Calculated properties

DFT-PBEsol run on NiNb2 (space group I4/mcm) finished: volume = 15.2 Å³/atom
DFT-r2SCAN run on VAl5 (space group P6322) finished: volume = 15.0 Å³/atom
DFT-r2SCAN run on Ca12EuSr (space group R-3) finished: volume = 44.0 Å³/atom
Stillinger-Weber (force field) run on HgCd2Te3 (space group Cc) finished: volume = 33.9 Å³/atom